monoclinic HfO2 (P21/c), S on O's site next to W on Hf's site, charge 0, spin 1, on the O site with 3 Hf at a mean 2.08 Å, about C1 symmetry, nucleus: O with 1 W at 2.10 Å and 3 Hf at 2.13 to 2.25 Å, 2.1 Å from the atom with the most spin | DFT-HSE06 | principal component of A(¹⁷O) with the smallest absolute value -1.19 MHz | intermediate-magnitude principal value of the ¹⁷O hyperfine tensor 3.11 MHz | largest-magnitude principal value of the ¹⁷O hyperfine tensor -7.10 MHz | core contribution to the ¹⁷O Fermi contact term 2.35 MHz